Calculated properties

trigonal LaScNi2Sn2 (P-3m1), +0.75% shear, axes [11-20] and [0001]
functional: HISS
computed band gap: 0.00 eV

tetragonal Cd2PAt (I-42d)
functional: PET-MAD-S 1.6+D3(BJ) (machine-learned potential)
V/N: 32.6 Å³ per atom

orthorhombic Zr2Ta2SiGe (Cmcm)
functional: DFT (PBEsol)
remark: doubtful: it relaxed to a cell whose proportions differ from the given one's by over 8%
E_f: -0.74 eV atom⁻¹

tetragonal NaHgSbSe4 (I-4), lattice fixed to that of NaHgSbS4
functional: MACE-MPA-0 (machine-learned potential)
remark: without LO-TO splitting
top zone-centre optical mode: 240 cm-1

monoclinic Ge2SnS2Te (Cm)
functional: DFT (PBEsol)
V/N: 23.0 Å³ per atom

orthorhombic Sc2Ru4BCSi2 (Amm2)
functional: DFT (r2SCAN)
V/N: 13.3 Å³ per atom

2H-WTe2, uniaxial strain ε = -1.6% along [0001]
functional: r²SCAN+rVV10
remark: without LO-TO splitting
top zone-centre optical mode: 248 cm-1

hexagonal Hf4O2AsTe (P-6m2)
functional: r²SCAN+D3(BJ)
E_f: -1.45 eV atom⁻¹

tetragonal HfVN2 (I41/amd)
functional: SevenNet-0 (machine-learned potential)
remark: not the ground state
E_f: -1.37 eV atom⁻¹

hexagonal SrCaOTe (P63mc)
functional: DFT (PBEsol)
computed lowest direct bandgap: 1.392 eV

La3GaC (Pm-3m), on the lattice of Gd3GaC
functional: PBEsol+U
computed band gap: 0.00 eV

tetragonal SrAgZnSi2 (I-4m2)
functional: WC
E_f: -0.36 eV atom⁻¹